Within PBEsol on HSE06 geometries, the Ti(Si)-Cl(C) complex in 4H-SiC (space group P63mc) (4H polytype, charge -1, spin 1, on the quasi-cubic site of C and the quasi-cubic site of Si, about Cs symmetry, nucleus: Si with 4 C at 1.82 to 1.94 Å, 2.69 Å from the atom with the most spin, mean of 2 alike) (remark: the isotropic part lacks core polarization) is found to have an isotropic ²⁹Si hyperfine coupling a of -13.1 MHz and an axial ²⁹Si hyperfine coupling b (A∥ = a + 2b) of -0.22 MHz.